DFT results

PET-MAD corrected by r2SCAN+U, by classical dynamics gives Ba2In2O5 (Pnma) a log10 of the O tracer diffusion coefficient (or its upper bound) at 1200 K with 2% O vacancies, from MD with a DFT-corrected potential of -6.14 cm²/s and a log₁₀ σ_O (ionic, 1200 K, 2% of O sites vacant, value or upper limit) of -0.78 log₁₀ of S/cm.